DFT results

DFT-HSE06 predicts that the Ca_{Hf}–V_{O} center in monoclinic HfO2 (on O bonded to 3 Hf at 2.08 Å on average, magnetization 0 μB per cell at charge +2 and 1 μB per cell at charge +1, not the lowest-energy form at charge +1) (remark: one charge is never the lowest (negative U); the host also self-traps holes; such values missed their lab check) has a 0 K emission peak width (FWHM) for capture of a VBM hole by the +1 charge state of 0.51 eV. DFT-HSE06 gives a C_{O} center in cubic In2O3 (total spin moment of 1 μB in the +5 charge state and 0 μB in the +4 charge state, with a metastable structure in the +4 charge state) (remark: it has rearranged away from the named sites; one charge is never the lowest (negative U); the same atoms are lower as another defect; an unsure charge correction; the host also self-traps holes; such values missed their lab check) a 0 K emission peak width (FWHM) for capture of a VBM hole by the +4 charge state of 0.40 eV. HISS predicts that an Ag_{Hf} center in ZrHfO4 (Pc) (M_tot = 1 μ_B at q = 0, M_tot = 0 μ_B at q = -1) (remark: such values missed their lab check) has an emission linewidth at 0 K for electron capture by the 0 charge state of 0.65 eV. DFT-HSE06 gives a Pd_{Ga} center in CuAu-I ordered GaInAs2 (M_tot = 0 μ_B at q = +1, M_tot = 1 μ_B at q = 0) (remark: such values missed their lab check) an emission linewidth at 0 K for electron capture by the +1 charge state of 0.08 eV. DFT-r2SCAN gives Ca on Al's site next to a vacancy of Al in wurtzite AlN (P63mc) (net spin 2 μB at charge -2 and 1 μB at charge -3, in a metastable form at charge -2) (remark: the pair isn't bound at some charges; such values missed their lab check) an emission linewidth at 0 K for electron capture by the -2 charge state of 0.49 eV and a 0 K emission peak width (FWHM) for capture of a VBM hole by the -3 charge state of 0.40 eV. DFT-HSE06 gives Rh on C's site in C (Fd-3m) (net spin 0 μB at charge +1 and 1 μB at charge 0) (remark: such values missed their lab check) an emission linewidth at 0 K for electron capture by the +1 charge state of 0.23 eV and a 0 K emission peak width (FWHM) for capture of a VBM hole by the 0 charge state of 0.25 eV. HISS gives Li on Al's site in alpha-Al2O3 (R-3c) (net spin 1 μB at charge +1 and 0 μB at charge 0) (remark: such values missed their lab check) an emission linewidth at 0 K for electron capture by the +1 charge state of 0.84 eV. DD-r²SCAN gives the S_{O}–Sn_{Si} center in alpha-quartz SiO2 (total spin moment of 1 μB in the +3 charge state and 0 μB in the +2 charge state, with a metastable structure in the +3 charge state) (remark: it has rearranged away from the named sites; one charge is never the lowest (negative U); an unsure charge correction; such values missed their lab check) an emission linewidth at 0 K for electron capture by the +3 charge state of 0.61 eV.